Simulation summary

DFT-PBEsol predicts that the band of the bend of SiH bonded to Ge and two Si (2 modes per cell) at the reacting site after the step SiH2* → SiH* + H* (bridging neighbouring atoms of two dimers in one row (Ge and Ge)) on otherwise uncovered (001) face of silicon in its 2×1 reconstruction (computational cell 2.4 nm² in area) (remark: not checked against measurements; the product may have lower forms) has an IR intensity per cell with the field normal to the surface of 0.0 km/mol. DFT-PBEsol gives SiC (#216) (pure shear stress on the (110) plane in the [1-10] direction) (remark: not checked against measurements; another distortion may set in much earlier) an engineering shear strain at peak shear stress of 49 %. LAK on r2SCAN geometries predicts that a Zn atom (bonded to 4 O at 1.98 to 2.03 Å) in a-In-Zn-O (cation ratio In:Zn = 1:3) (defect-free, melt-quenched sample 7) (remark: such values missed their lab check; a learned potential made the glass; the sign means little, as η is near 1) has a ⁶⁷Zn NMR quadrupolar coupling parameter C_Q of 10.4 MHz. LAK on r2SCAN geometries gives an In atom (bonded to 6 O at 2.06 to 2.49 Å) in a-In-Ga-O (cation ratio In:Ga = 1:1) (defect-free, melt-quenched sample 7) (remark: such values missed their lab check, which had only other elements; a learned potential made the glass) an indium-115 quadrupolar coupling C_Q of 337 MHz. DFT-HSE06 predicts that the O_{N}-V_{B} associate in cubic BN (charge +1, spin 3/2, about C3v symmetry, nucleus: N with 4 B at 1.56 to 1.57 Å, 2.41 Å from the atom with the most spin, mean of 6 alike) (remark: a state with opposed spins is lower; not HSE06's ground state) has a l = 1 component of the spin population in the atom's PAW sphere of 0.040 electrons. DFT-HSE06 predicts that the Al_{Ti}-H_{i} associate in rutile (TiO2) (charge -1, spin 1/2, about C1 symmetry, nucleus: O with 3 Ti at 1.88 to 2.04 Å, 2.04 Å from the atom with the most spin) has a ¹⁷O hyperfine coupling (Axx + Ayy + Azz)/3 of 5.62 MHz, an anisotropic ¹⁷O hyperfine coupling constant b (A∥ = a + 2b) of -2.52 MHz, a CQ(¹⁷O) of 1.35 MHz, a η of 0.86, a spin density integrated over the atom's Voronoi cell of 0.015 electrons and a local s-channel spin population (PAW-sphere projection) of -0.001 electrons. RPBE on r2SCAN+rVV10 geometries gives a ferroelectric Pca2_1 Hf0.5Zr0.5O2(001) film sandwiched between N-terminated TiN(111) electrodes under short-circuit conditions (8 cation planes thick, ordered alloy, rock-salt TiN strained to fit the film, abrupt single-domain model, polarization counted from cubic fluorite, with 1/2 O added and 1/2 H added for each outermost cation at its top interface) (remark: not checked against measurements; an electrode reconstructed) an interface-averaged electron Schottky barrier in the up-polarized state minus that in the down-polarized state of -1.47 eV and an energy difference between polarization states (up minus down) of -0.45 J/m^2. HSE06 band edges on the r2SCAN+rVV10 line-up gives a shorted capacitor of polar (Pca21) HfO2 (111) between Ru(0001) electrodes (6 cation planes thick, hcp Ru strained to fit the film, abrupt single-domain model, polarization counted from cubic fluorite, with 1/2 O removed and 1/2 F added for each outermost cation at its top interface, polarized away from the top interface) (remark: this method missed its lab check) an electron injection barrier at the electrode from which the polarization points away of 2.29 eV, an electron SBH at the interface on the head side of the polarization vector of 2.77 eV, a p-type Schottky barrier with polarisation pointing away from the interface of 3.83 eV and a p-type SBH (polarization into the interface) of 3.35 eV. r2SCAN + Kubo-Greenwood on PBEsol geometries predicts that structurally amorphous Ni36Al24O40 (MQ model, ferromagnetic initialisation, without lattice vibrations, both spin channels conducting in parallel) (remark: the same calculation in PBEsol missed its lab check on glasses; the cells have too few levels near the Fermi level for a sure extrapolation; spin mixing could raise it; the true value may be far higher, owing to localization; its elements have begun to separate, so it may depend on the cell's size; one sample has a void; this functional tends to overestimate metals' moments; a learned potential made the glass) has a resistivity at 0 K of 705 μΩ-cm. LC-ωPBE-D3(BJ)/SMD//B3LYP-D4 gives the aqueous cleavage of the Si-Si bond of SiH(OH)-Si on an edge of a ten-atom cage cut from silicon and capped with H, as on a (100) face (a cluster model of silicon) by NH2O⁻ (3 further explicit waters, etchant at 1 mol/L, associative path) (remark: this method missed its lab check) a ΔG of the reactant complex vs. separated reactants (25 °C) of -18.4 kJ/mol, a Gibbs free energy of the first transition state (Si-O bond formation and H transfer) relative to the separated reactants at 25 °C of 23.2 kJ/mol, a free energy of intermediate 1 (adduct) at 25 °C with respect to the separated reactants of -5.4 kJ/mol, a ΔG‡ of TS2 (Si–Si scission, 25 °C) measured from the separated reactants of 18.0 kJ/mol, a ΔG of the second intermediate vs. separated reactants (bond broken, new group bound to the center, 25 °C) of 7.2 kJ/mol and a ΔG(TS3, H transfer) vs. separated reactants at 25 °C of 19.7 kJ/mol. PBEsol ΔSCF on r2SCAN+rVV10 geometries gives a C atom (in C7H15N2, which has no bond to the surface; bonded to 3 H and N; one of 2 alike) of reacted N,N'-dimethyl-2,4-pentanediimine (enamine) (turned into C7H15N2 (with H from the slab, with no bond to the surface)) on α-cristobalite SiO2 (101) with silanol number αOH = 4.9 nm⁻² (single silanols) (areal coverage of 0.61 per square nanometer) (remark: not checked against measurements; other products may be lower) a core-level C 1s binding-energy shift (relative to C bonded to 3 H and N in gaseous Hnacnac, a mean over 2 such atoms) of 0.55 eV. LC-ωPBE predicts that Si3≡C• adatom over a second-layer C near the polar-face SiO2/4H-SiC interface (0.5 Å into the amorphous SiO2 from interface 1, the Si face, (0001), of 4H-SiC against SiO2, total charge 0, reaction: C• + HF → C-F + H) (remark: one path at one site in one model; an end point may not be fully relaxed; not checked against measurements) has a ΔE(∞), reactants and products each at infinite separation of 1.16 eV. HSE06 ΔSCF gives an N atom (bonded to 3 Si at 1.70 to 1.72 Å; 4.7 Å from the defect's centre; 3.7 Å into the amorphous Si4O5N2 from the other interface) at interstitial H (charge -1; 4.2 Å into the amorphous Si4O5N2 from the interface) in a stack of Si(001)–Si4O5N2 interface (remark: atoms' shifts narrowly missed their lab check; one small model of the interface) a change in the same atom's N 1s binding energy on introducing the defect of -0.35 eV. DFT-HSE06 gives a regular Si atom (as a self-trapping site) near the interface of amorphous HfO2 on amorphous SiO2 (2.2 Å into the amorphous SiO2 from interface 1, at a site bonded to 4 O, Fermi level at the VBM of amorphous HfO2) (remark: one site in one model; not checked against measurements) a formation energy from the neutral site as built, charge 0 of 0.00 eV, a formation energy from the neutral site as built, charge -1 of 5.77 eV and a formation energy from the neutral site as built, charge -2 of 11.08 eV. DFT-PBEsol predicts that the Si impurity on the (111) surface of Ir (#225) (substitutional Si in the topmost Ir layer midway between close-packed steps (type B, triangular microfacet), Si–Si spacing 8.1 Å in the step direction, unreconstructed vicinal (332) with 12.5 Å terraces) (remark: converged only to about 0.04 eV) has a WF shift vs. the pristine surface of -0.06 eV. DD-PBE0 on HSE06 geometries gives the Mg_{In}-Si_{In} associate in c-In2O3 (charge +1, spin 1/2, on the In site with 6 O at a mean 2.18 Å and the In site with 6 O at a mean 2.19 Å, about C1 symmetry, nucleus: In with 6 O at 2.13 to 2.23 Å, 4.76 Å from the atom with the most spin) (remark: a lower, rearranged state exists) a ¹¹⁵In nuclear quadrupole coupling constant of 113 MHz and a spin density integrated over the atom's Voronoi cell of 0.001 electrons. PBE0-D3(BJ)/SMD//B3LYP-D4 with no outer waters predicts that the aqueous conversion of [Fe(C8H4O4)(H2O)4]⁺ (octahedral, sextet, ligand bound by 2 carboxyl O) to [Fe(C8H5O4)(OH)(H2O)3]⁺ (octahedral, sextet, ligand bound by 2 carboxyl O, protonated at carboxyl O) (balanced by liquid water; ligand, in any protonation state: phthalate) (remark: not checked against measurements) has a standard Gibbs energy difference (products − reactants) at 25 °C of 13.4 kJ/mol. rev-vdW-DF2 gives Cu(Me-amd) adsorbed on Al-terminated θ-CuAl2(001) precovered with 6.2 C2H5 per nm² (1.46 nm² cell, Me-amd: N,N'-dimethylacetamidinate) (remark: the surface itself rearranges; the layer rearranges into a higher form than its reference, and a lower one may exist; the layer has a lower arrangement that the search missed) a shortest bond between an Cu atom of the adsorbate and an Cu atom of the surface of 2.38 angstrom, a shortest Cu–Al bond length between adsorbate and surface of 2.47 angstrom, a shortest N–Al bond length between adsorbate and surface of 1.95 angstrom, a max. C-N bond length (adsorbate) of 1.46 angstrom, a carbon–carbon bond length in the adsorbate of 1.51 angstrom and an internal Cu-N bond length of the adsorbate of 1.91 angstrom. ωB97M-V/SMD//B3LYP-D4 predicts that the first transition state in the wet etching of SiGe by F⁻(aq), modeled as Si-Ge bond breaking in the Si(GeH3)(SiH3)(OH)-GeH3 cluster (3 further explicit waters, etchant at 1 mol/L, associative path; at this point: Si-F forms) (remark: the vibrations don't confirm a saddle) has a WBI of the Si–Ge bond to the leaving group of 0.91, a net atomic charge of the silicon centre from intrinsic atomic orbitals of 0.78 e, an IAO charge q(Ge) of the leaving atom of 0.16 e and a Wiberg index of the developing Si···F bond of 0.24. r2SCAN+rVV10 predicts that the etch reaction CdF2(s) + 2 pyridine(g) → CdF2(py)2(g) (py = pyridine) of CdF2(s) (Fm-3m) has an overall reaction energy per removed atom of 1.40 eV. RPBE on r2SCAN geometries predicts that Ir migration by the vacancy mechanism in Os (P63/mmc) (on Os's site, paired with a vacancy of Os) (remark: not checked against measurements) has a migration barrier within the (001) plane of 3.02 eV, an upper limit on the migration energy for diffusion in all three dimensions of 3.20 eV, a maximum saddle-point energy of the dopant-moving jumps, with the lowest dopant–vacancy pair as zero of 2.80 eV and an impurity–vacancy binding energy (positive if attractive) of 0.18 eV. rev-vdW-DF2 predicts that the elementary step Rh(CH2CHCH2)3* → Rh(CH2CHCH2)2(CH2CHCH)* + H* on H-covered Rh(111) with 12.7 preadsorbed H atoms per nm² (slab area 1.57 × 10⁻¹⁴ cm² per cell) (remark: this method missed its lab check on clean surfaces' barriers; the clean surface was searched harder than the layer; it binds differently on the clean surface) has a ΔETS relative to the clean surface (gas-phase reference for both) of 0.16 eV. ωB97M-V//ωB97X-D3(BJ) gives the gas-phase dissociative electron attachment e⁻ + Se(NEt2)(OH) → Se(NEt2) + OH⁻ (remark: not checked against measurements) a thermochemical threshold Eth(0 K) of 0.85 eV. HISS gives N on O's site next to a vacancy of O in β-Ga2O3 (C2/m) (on the O site with 4 Ga neighbours at a mean 2.01 Å and the O site with 3 Ga neighbours at a mean 1.87 Å, net spin 1 μB at charge +2 and 0 μB at charge +1, in a metastable form at charge +1) (remark: the host also self-traps holes; such barriers missed their lab check, and real ones can be far lower) a classical barrier for hole capture at charge state +1 (configuration-coordinate diagram) of 0.74 eV and a Marcus activation energy for hole capture by the defect in charge state +1 of 0.66 eV.